r2SCAN+rVV10 predicts that Si2O3Br2 in Ccc2 has an energy of formation of -2.2 eV per atom.
DFT-r2SCAN gives Cr12LaB6 in C2/m a largest atomic moment of 0.87 μB, a magnetisation of 0.00 T and a size of the spin polarisation at Fermi level of 0.0 %.
DFT-PBE gives CrB-type SrGe a density of 4.54 g/cm³, an energy above competing phases of -44 meV/atom, a cohesive energy of 3.30 eV/atom and a states at Fermi level of 0.34 per eV per atom.
DFT-r2SCAN gives Sr2WO4F2 in P-1 a net moment of 0.0 μB per atom.
DFT-PBE predicts that ZrSi2 in Pnma has a calculated band gap of 0.0 eV. As measured, ZrSi2 (Cmcm) has a band gap of 0 eV (metallic, no gap).
DFT-PBE predicts that PtSi2 in Pa-3 has a net moment of 0.0 μB per atom.
DFT-r2SCAN predicts that LiMnTe2 in I41/amd has a volume of 24 Å³ per atom.
DFT-HSE06 gives AuCuS in I4/mmm (NSP calculation) a volume of 21 Å³ per atom.